HgThV<sub>2</sub>O<sub>8</sub>(100) surface [I-4m2, No. 119] was studied in HSE06, with the vacuum from r2SCAN+rVV10, where its ionisation energy by HSE06 equals 8.53 eV and its electron affinity by HSE06 equals 4.34 eV. The (0001) surface of LiBiO3 [R-3] was studied in HSE06, with the vacuum from r2SCAN+rVV10, where its ionisation energy by HSE06 equals 8.18 eV and its electron affinity by HSE06 at the most stable face equals 5.51 eV. rock-salt BaTe(111) surface was studied in HSE06, with the vacuum from r2SCAN+rVV10, where its ionisation energy by HSE06 equals 2.83 eV and its electron affinity by HSE06 equals 0.52 eV. When BaTe (cubic, Fm-3m) is measured, the ionisation energy is 4.8 eV (298 K, photoelectric threshold) and the electron affinity is 1.43 eV (298 K). Within HSE06, with the vacuum from r2SCAN+rVV10, CsAs<sub>4</sub>O<sub>6</sub>F(001) surface [C2/m, No. 12] is found to have an ionisation energy by HSE06 of 6.04 eV and an electron affinity by HSE06 at the most stable face of 1.77 eV. Within HSE06, with the vacuum from r2SCAN+rVV10, PbMgGe<sub>2</sub>Cl<sub>14</sub>(0001) surface [P-31c, No. 163] is found to have an ionisation energy by HSE06 of 9.00 eV and an electron affinity by HSE06 at the most stable face of 6.07 eV. Within HSE06, with the vacuum from r2SCAN+rVV10, Cu<sub>3</sub>TaTe<sub>2</sub>Se<sub>2</sub>(010) surface [Cmm2, No. 35] is found to have an ionisation energy by HSE06 of 4.84 eV and an electron affinity by HSE06 of 2.99 eV. Within HSE06, with the vacuum from r2SCAN, UWO<sub>6</sub>(110) surface [P4, No. 75] is found to have an ionisation energy by HSE06 of 9.69 eV and an electron affinity by HSE06 of 6.45 eV. Within HSE06, with the vacuum from r2SCAN, the (001) surface of NbO(PO4) [P4/n] is found to have an ionisation energy by HSE06 of 10.17 eV and an electron affinity by HSE06 of 5.20 eV. TaIrGe(110) surface [F-43m, No. 216] was studied in HSE06, with the vacuum from r2SCAN+rVV10, where its ionisation energy by HSE06 equals 4.94 eV and its electron affinity by HSE06 equals 3.32 eV. vacancy-ordered double perovskite Cs<sub>2</sub>PdBr<sub>6</sub>(111) surface [Fm-3m, No. 225] (against: TiO2) was studied in HSE06, with the vacuum from r2SCAN+rVV10, where its ionisation energy by HSE06 equals 6.75 eV and its electron affinity by HSE06 equals 5.27 eV. CuAl<sub>2</sub>Te<sub>3</sub>I(010) surface [Cm, No. 8] was studied in HSE06, with the vacuum from r2SCAN+rVV10, where its ionisation energy by HSE06 equals 5.52 eV and its electron affinity by HSE06 at the most stable face equals 3.50 eV. The (001) surface of alpha-PbO [P4/nmm] was studied in HSE06, with the vacuum from r2SCAN+rVV10, where its ionisation energy by HSE06 equals 4.45 eV and its electron affinity by HSE06 at the most stable face equals 2.69 eV.